CaSiN2 (Pbca) was studied in r²SCAN+rVV10, where its E_form equals -1.50 eV/atom.
Na3InCl6 (P-31c) was studied in r²SCAN+rVV10, where its E_form equals -1.88 eV/atom.
Within r2SCAN, trigonal BC3PSi3 (P3m1, trigonal) is found to have an E_form of -0.27 eV/atom.
Within r2SCAN, orthorhombic F6Hg2Sr (Immm, orthorhombic) is found to have an E_form of -2.48 eV/atom.
Within r2SCAN, orthorhombic BaLaN2Ni2 (Pmc21, orthorhombic) is found to have an E_form of -0.72 eV/atom.
Within r²SCAN+rVV10, tetragonal gallium arsenate (P-421m, tetragonal) is found to have an E_form of -1.69 eV/atom. Experiment gives GaAsO4 (P3121) a formation enthalpy of -240.6 kcal/mol, or -1.739 eV/atom (298 K).
monoclinic BiCl2I (P21/m, monoclinic) was studied in vdW-DF3-opt2, where its E_form equals -0.89 eV/atom.
Within r2SCAN, hexagonal CaNi2 (P6/mmm, hexagonal) is found to have an E_form of -0.01 eV/atom.
orthorhombic BaC2Ni (Amm2, orthorhombic) was studied in r2SCAN, where its E_form equals -0.10 eV/atom.
rhombohedral I2La2Sn (R-3m, rhombohedral) was studied in vdW-DF3-opt2, where its E_form equals -1.22 eV/atom.
hexagonal CsIO6Sb4 (P6/mmm, hexagonal) was studied in vdW-DF3-opt2, where its E_form equals -1.42 eV/atom.
hexagonal BaCu4La (P6/mmm, hexagonal) was studied in r2SCAN, where its E_form equals -0.10 eV/atom.
Within HSE06, monoclinic Al2O5Pb2 (C2, monoclinic) is found to have an E_form of -2.10 eV/atom.
orthorhombic C2CeRu2 (Fddd, orthorhombic) was studied in r2SCAN, where its E_form equals -0.19 eV/atom.
PaIr2Si2 (I4/mmm) was studied in r2SCAN, where its E_form equals -1.03 eV/atom.
Within LDA, orthorhombic NaPd4Sr (Cmmm, orthorhombic) is found to have an E_form of -0.33 eV/atom.